The band of the O-H stretch of hydrogen-bonded OH bonded to Si (the lower in wavenumber of 2 such; one mode per cell) at the reacting site after the step O-H* + SiMe3Cl → O-SiMe3* + HCl on a-SiO2 with 4.1 surface OH sites per nm² (computational cell 1.5 nm² in area) was studied in r²SCAN+rVV10 (remark: one small patch, and a learned potential made the glass; the product may have lower forms), where its avg. bond length (stretching bonds) equals 0.979 Å, its bond-parallel Cartesian force constant k∥ between the two bonded atoms equals 40.7 eV/Å² and its length of the H···O hydrogen bond equals 1.68 Å. The band of the C-H stretch of CH bonded to two C and Hf (5 modes per cell) at the reacting site after the step Si-H* + HfCp(NMe2)3 → Si-Hf(C5H5)(NMe2)2* + HNMe2 on hydrogen-terminated silicon (100)-(2×1) with one hydrogen atom at each end of every dimer (computational cell 1.2 nm² in area) was studied in r²SCAN+rVV10 (remark: the product may have lower forms), where its avg. bond length (stretching bonds) equals 1.081 Å and its bond-parallel Cartesian force constant k∥ between the two bonded atoms equals 33.6 eV/Å². Within rev-vdW-DF2, the band of the O-H stretch of OH bonded to two Hf (the higher in wavenumber of 2 such; one mode per cell) at the reacting site after the step O-HfCl3* + H2O → O-HfCl2(OH)* + HCl (earlier: HfCl4 binds at O-H and loses Cl as HCl) on HfO2(-111) (monoclinic, hydroxylated, terminal OH 2.3/nm², bridging OH 2.3/nm²) (computational cell 1.3 nm² in area) (remark: the product may have lower forms) is found to have an avg. bond length (stretching bonds) of 0.974 Å. Within r²SCAN+rVV10, the band of the antisymmetric C-H stretch of CH3 bonded to C (6 modes per cell) at the reacting site after the step N-H* + Hf(NEtMe)4 → N-Hf(NEtMe)3* + HNEtMe on β-Si3N4(0001) surface terminated with 6.0 NH2 and 6.0 NH per nm² (computational cell 1.5 nm² in area) (remark: the product may have lower forms) is found to have an avg. bond length (stretching bonds) of 1.094 Å and a bond-parallel Cartesian force constant k∥ between the two bonded atoms of 29.6 eV/Å². The band of the N-H stretch of weakly hydrogen-bonded NH bonded to three Al (one mode per cell) at the reacting site after the step N-H* + SiMe3(NMe2) → N-SiMe3* + HNMe2 on saturated AlN(10-10) with one Al–NH2 bond per topmost Al and one N–H bond per topmost N (computational cell 0.9 nm² in area) was studied in DFT-PBEsol (remark: the product may have lower forms), where its avg. bond length (stretching bonds) equals 1.037 Å. Within rev-vdW-DF2, the band of the O-H stretch of OH bonded to two Ta (the higher in wavenumber of 2 such; one mode per cell) on amorphous Ta2O5 with 4.7 OH per nm² (1.3 nm² cell) (remark: one small patch, and a learned potential made the glass) is found to have an avg. bond length (stretching bonds) of 0.971 Å. Within r²SCAN+rVV10, the band of the O-H stretch of hydrogen-bonded OH bonded to Si (12 modes per cell) on 4H-SiC(0001), with one OH on each top Si atom (1.0 nm² cell) (remark: an idealized termination) is found to have an avg. bond length (stretching bonds) of 0.971 Å, a bond-parallel Cartesian force constant k∥ between the two bonded atoms of 45.4 eV/Å² and a length of the H···O hydrogen bond of 2.14 Å. Within DFT-PBEsol, the band of the Si-H stretch of SiH3 bonded to Si (the lower in wavenumber of 2 such; one mode per cell) at the reacting site after the step Si2H6(g) → Si2H5* + H* (at neighbouring atoms of two dimers in one row (bare Ge and bare Ge)) on clean Ge(001)-2×1 (2.6 nm² cell) (remark: the product may have lower forms) is found to have an avg. bond length (stretching bonds) of 1.513 Å. Within rev-vdW-DF2, the band of the C-C stretch of CH bonded to two C (mixed with the bend of CH bonded to two C; the 3rd highest in wavenumber of 3 such; one mode per cell) at the reacting site after the step aniline → NHPh* + H* (aniline dissociates at a bond to H) on Cu(111) with no preadsorbed species (computational cell 0.9 nm² in area) (remark: the product may have lower forms) is found to have an avg. bond length (stretching bonds) of 1.399 Å. The band of the O-H stretch of OH bonded to three Zn (one mode per cell) at the reacting site after the step O-H* + MoO2Cl2 → O-MoO2Cl* + HCl on hydroxylated wurtzite ZnO(0001), with 5.6 bridging OH per nm² (1.1 nm² cell) was studied in rev-vdW-DF2 (remark: the slab has an unscreened polarization field; the product may have lower forms), where its avg. bond length (stretching bonds) equals 0.973 Å. Within DFT-PBEsol, the band of the Si-H stretch of SiH2 bonded to two Si (2 modes per cell) at the reacting site after the step Si2H6(g) → Si2H5* + H* (at the two atoms of one dimer (bare Si and bare Si)) on clean Si0.75Ge0.25(001)-2×1 (computational cell 2.4 nm² in area) (remark: the product may have lower forms) is found to have an avg. bond length (stretching bonds) of 1.502 Å. Within r²SCAN+rVV10, the band of the O-Si stretch of SiH2 bonded to Cl and O (one mode per cell) at the reacting site after the step O-H* + SiH2Cl2 → O-SiH2Cl* + HCl on hydroxylated α-Al2O3(0001) with a bridging OH density of 15.3 nm⁻² (computational cell 1.4 nm² in area) (remark: the product may have lower forms) is found to have an avg. bond length (stretching bonds) of 1.612 Å, a bond-parallel Cartesian force constant k∥ between the two bonded atoms of 29.3 eV/Å² and a fraction of the band's vibrational character from the assigned motion of 76 %. Within DFT-PBEsol, the band of the C-N stretch of NH bonded to C and Ru (mixed with the bend of CH bonded to two C and Ru; one mode per cell) at the reacting site after the step aniline → NHPh* + H* (aniline dissociates at a bond to H) on Ru(0001) with no preadsorbed species (computational cell 1.0 nm² in area) (remark: the product may have lower forms) is found to have an avg. bond length (stretching bonds) of 1.369 Å.